When a surface W atom (bonded to H and 10 W; level with the adsorbate-free surface's top heavy atom) beside intact adsorbed Ta(NMe2)5 on W(110) (clean surface) (0.88 nm⁻² coverage) is calculated with r2SCAN on r2SCAN+rVV10 geometries (remark: partly dissociated, with a bond stretched by over 18%; at best metastable, as a reacted form is lower), the ground-state partial charge on W from Bader analysis is 0.02 e and the final-state partial charge on W from Bader analysis, including the charge of the core hole is -0.56 e.
When a single interstitial W atom in a-SiO$_2$ (charge state +1, averaged over cells) is calculated with DFT (r2SCAN) (remark: a learned potential made the glass; an electronic state is unsure), the W Bader charge, transition-state configuration of migration is 1.02 e, the total spin magnetic moment at the top of the migration barrier is 4 μB, the d$_{NN}$(W) at the migration transition state is 2.10 angstrom and the elastic strain energy of the glass network at the migration transition state is 2.74 eV.
When W$_{i}$ diffusion in trigonal ditantalum nitride (space group P$\bar{3}$1m) is calculated with DFT (r2SCAN), the QTAIM charge of W in the ground-state configuration is -1.05 e.
We ran DFT (r2SCAN) on a single interstitial W atom in a-HfAl$_2$O$_5$ (q = +1, average of the lowest-energy sites of the cells) (remark: a learned potential made the glass) and found that its Bader charge on the W atom is 1.21 e and its total spin moment M$_{tot}$ is 1 μB.
We ran DFT (r2SCAN) on vacancy-mediated migration of W in hexagonal molybdenum monocarbide (space group P$\bar{6}$m2) (substituting for Mo, as a complex with a vacant Mo site) and found that its Bader charge on W at the saddle point is 1.72 e, its m_W at the TS is 0 μB, its defect relaxation volume in the saddle-point configuration is 0.4 Å^3, its minimum W-C distance at the transition state is 1.97 angstrom and its minimum W-Mo distance at the transition state is 2.45 angstrom.
We ran DFT (r2SCAN) on an interstitial W atom in organosilicate glass (SiCOH) with one methyl per three Si atoms (charge state 0, averaged over cells) (remark: the glass is a bond-switching model; an electronic state is unsure; a saddle is unconfirmed) and found that its W Bader charge, transition-state configuration of migration is 1.29 e, its total spin magnetic moment at the top of the migration barrier is 2.7 μB, its d$_{NN}$(W) at the migration transition state is 1.69 angstrom and its elastic strain energy of the glass network at the migration transition state is 9.01 eV.
We ran DFT (r2SCAN) on a single interstitial W atom in a-GeSe (q = +1, average of the lowest-energy sites of the cells) (remark: a learned potential made the glass) and found that its Bader charge on the W atom is 1.01 e and its total spin moment M$_{tot}$ is 1 μB.
We ran DFT (r2SCAN) on Mo on W's site next to a vacancy of S in 2H-WS2 (space group P63/mmc) (2H polytype, at the measured lattice, charge 0, atom: W with 5 S at 2.36 to 2.40 Å and 1 Mo at 3.03 Å, 2.4 Å from the defect) and found that its ground-state q$_{Bader}$(W) is 1.15 e and its defect-induced change in the Bader charge on tungsten is -0.21 e.
When a single additional W atom in tetragonal dimolybdenum nitride (space group I4$_1$/amd) (occupying a Mo site after displacing its Mo atom) is calculated with DFT (r2SCAN), the Bader charge on W is 0.87 e, the magnetic moment on the W atom is 0 μB, the defect relaxation volume is 21.5 Å^3, the shortest W-N interatomic distance is 2.09 angstrom and the shortest W-Mo interatomic distance is 2.61 angstrom.
We ran DFT (r2SCAN) on Sn on Hf's site next to W on Hf's site in monoclinic HfO2 (space group P21/c) (charge +2, atom: W with 7 O at 1.87 to 2.23 Å, part of the defect) and found that its ground-state q$_{Bader}$(W) is 3.05 e.
When a single interstitial W atom in a-LaAlO$_3$ (charge state +4, averaged over cells) is calculated with DFT (r2SCAN) (remark: a learned potential made the glass), the W Bader charge, transition-state configuration of migration is 2.08 e, the total spin magnetic moment at the top of the migration barrier is 1 μB, the d$_{NN}$(W) at the migration transition state is 1.77 angstrom and the elastic strain energy of the glass network at the migration transition state is 13.39 eV.
We ran DFT (r2SCAN) on vacancy-mediated migration of W in cubic ScAl (space group Pm$\bar{3}$m) (initial configuration W on Sc site plus V(Sc), ground-state pair has W shifted to the Al site) and found that its Bader charge on W at the saddle point is -2.83 e, its m_W at the TS is 0 μB, its defect relaxation volume in the saddle-point configuration is -14.8 Å^3, its minimum W-Al distance at the transition state is 2.62 angstrom and its minimum W-Sc distance at the transition state is 2.88 angstrom.